Computed values

formula	symmetry	system	theory	remark	result
RbCaH2F	P4/mmm	+1.6% strain along [100], no Poisson relaxation	DFT (PBEsol)	-	static dielectric constant 13.7
HfAg2	P4/nmm	-	HSE06 hybrid DFT	doubtful	density of states within about 0.2 eV of the Fermi level 0.235 states/eV per atom
Nb5MoCN5	P3m1	-	rev-vdW-DF2	doubtful: it includes the strain energy of another functional's geometry	formation energy -1.05 eV/atom
RbNaSe	P4/nmm	-	r2SCAN+D4	-	static dielectric constant 7.6